Simulation summary

Formula, Space group, System, Theory, Remark, Result
AlH(hexafluoroacetylacetonate) adsorbed on Ir(111), -, hfac: hexafluoroacetylacetonate, RPBE//rev-vdW-DF2, "the same calculation in rev-vdW-DF2 missed its lab check; a bond is so stretched that an adsorbate may be little more than its pieces; some starts fell apart, so it may be short-lived", "E_form (ref. Al(s), H2O(g), CH4(g), HF(g), H2(g)) 9.20 eV"
monolayer PtSe2 on monolayer HfSe2 in antiparallel AbC BaC stacking, -, "stacking sequence read from the bottom up, capital letters denote anions, lattice-matched by strain", rev-vdW-DF2, not checked against measurements; sensitive to the choice of valence shells, relative energy ΔE (reference: AbC AcB stacking) 16.69 meV per unit cell; d_int (distance between the layers' facing atomic planes) 3.062 Å
copper, Fm-3m, "molybdenum as a solute on the (111) face, vicinal (332) face without reconstruction, 11.7 Å terraces separated by close-packed B ledges (triangular microfacets), one Mo solute per 7.6 Å of ledge, replacing an outermost-layer Cu atom at the foot of the ledge", RPBE on rescaled PBEsol geometries, relaxed with another moment than this method's, local magnetic moment on Mo 0.6 Bohr magnetons
"Pca2₁ Hf0.5Zr0.5O2 with 3.12% Mg on cation sites, compensated by vacancies on 1.56% of O sites", -, "coherent with the (001) plane of the polar phase at +2% biaxial strain, in its own most stable orientation, one SQS supercell (Zr16Hf15MgO63)", HSE06 on r2SCAN+rVV10 geometries, not checked against measurements, calculated band gap (counting any defect levels) 5.28 eV
bare Pt(111) surface, -, "reaction HfCl4 → HfCl3* + Cl* (dissociative adsorption), 1.07 nm² supercell", RPBE//r2SCAN+rVV10, r2SCAN+rVV10 missed its lab check on barriers; its electronic state is in doubt, "E_a (relative to the adsorbed state) 0.41 eV; relative energy of the transition state (zero = separated reactants) 0.51 eV; E_a,rev 0.20 eV; overall reaction barrier, maximum energy rise from any state to a subsequent state 0.51 eV"
the gas-phase dissociation H2S2 → SH + SH, -, parent molecule: disulfane, CCSD(T)//ωB97X-D3(BJ), not checked against measurements, bond dissociation energy D_0 2.62 eV
free pair of neutral strontium and palladium atoms, -, "lowest state found, positive when the dipole vector (− to +) points toward Pd", scalar-relativistic r2SCAN, -, μ at 2.2 Å separation -4.44 D
"ZnEt2 adsorbed on hydroxylated wurtzite ZnO(0001), with 5.6 bridging OH per nm²", -, "coverage 0.92 per nm², reacted: split into ZnC2H5 (on O) and C2H5 (on Zn), 1 Zn-C bond opened", rev-vdW-DF2//r2SCAN+rVV10, not checked against measurements; the slab has an unscreened polarization field; other products may be lower, adsorption energy of the reacted state relative to the gas-phase molecule (negative if exothermic) -1.61 eV